First-principles data

formula & case & functional & remark & thermodynamic threshold energy at 0 K [eV] \\
\hline
gas-phase reaction e + SiH$_2$BrI → SiHBrI + H⁺ + 2e & - & r²SCAN-D4//ωB97X-D3(BJ) & not checked against measurements & 17.13 \\
the gas-phase dissociative ionization e⁻ + GeClI2 → GeClI⁺ + I + 2 e⁻ & - & ωB97M-V//ωB97X-D3(BJ) & not checked against measurements & 10.25 \\
the gas-phase dissociative electron attachment e⁻ + ZrCl3(OMe) → ZrCl3 + OCH3⁻ & - & PBE0-D3(BJ)//ωB97X-D3(BJ) & not checked against measurements & 3.45 \\
Se(SiH$_3$)⁺ formation from gas-phase SeH(SiH$_3$) (e⁻ + SeH(SiH$_3$) → Se(SiH$_3$)⁺ + H + 2e⁻) & - & r²SCAN-D4//ωB97X-D3(BJ) & not checked against measurements & 12.33 \\
reaction HfCl$_3$(g) + e⁻ → HfCl$_2$(g) + Cl⁻(g) & - & B2GP-PLYP-D3(BJ)//ωB97X-D3(BJ) & not checked against measurements; spin-contaminated & 1.70 \\
the gas-phase ion-pair formation e⁻ + CH2NHMe → NHMe⁺ (rearranged) + CH2⁻ + e⁻ & parent molecule: methylaminomethyl radical & PBE0-D3(BJ)//ωB97X-D3(BJ) & not checked against measurements & 9.78 \\
gas-phase dissociative electron attachment e⁻ + TeCl(SMe) → TeCl + SMe⁻ & - & r²SCAN-D4//ωB97X-D3(BJ) & not checked against measurements & 0.51 \\
I atom elimination from AsI$_3$ upon gas-phase electron capture to leave the AsI$_2$⁻ anion & - & r²SCAN-D4//ωB97X-D3(BJ) & not checked against measurements; a ground state's spin is unsure & -0.08 \\
Cl atom elimination from SiCl$_2$I$_2$ upon gas-phase electron capture to leave the SiClI$_2$⁻ anion & - & PBE0-D3(BJ)//ωB97X-D3(BJ) & not checked against measurements & 1.25 \\
the gas-phase dissociative ionization e⁻ + RhH2Cl → RhHCl⁺ (rearranged) + H + 2 e⁻ & - & CCSD(T)//ωB97X-D3(BJ) & not checked against measurements; a species has a lower, rearranged form & 10.89 \\
the gas-phase dissociative electron attachment e⁻ + MoCp2Cl2 → MoCpCl2⁻ + Cp & - & ωB97M-V//ωB97X-D3(BJ) & not checked against measurements & 0.76 \\
the gas-phase dissociative electron attachment e⁻ + SbCl2(SMe) → SbCl2⁻ + SMe & - & CCSD(T)//ωB97X-D3(BJ) & not checked against measurements; a ground state's spin is unsure & 0.64 \\
gas-phase DEA channel Ir(PF$_3$) + e⁻ → Ir⁻ + PF$_3$ & - & CCSD(T)//ωB97X-D3(BJ) & not checked against measurements & 1.01 \\
polar dissociation of an isolated SiHFBr$_2$ molecule to SiHFBr⁺ and Br⁻ by electron impact & - & r²SCAN-D4//ωB97X-D3(BJ) & not checked against measurements & 8.71 \\
gas-phase dissociative ionization e⁻ + Te(iPr)2 → Te(iPr) + iPr⁺ + 2 e⁻ & - & r²SCAN-D4//ωB97X-D3(BJ) & not checked against measurements; a structure keeps a stray imaginary mode & 9.24 \\
the gas-phase dissociative electron attachment e⁻ + TiCl3(NHtBu) → TiCl3 + NHtBu⁻ & - & r²SCAN-D4//ωB97X-D3(BJ) & not checked against measurements & 2.80 \\